Task: estimate the GGA-PBEsol result for Hf5NbAu2 [P-4m2, No. 115].
Answer: E_f -0.31 eV/atom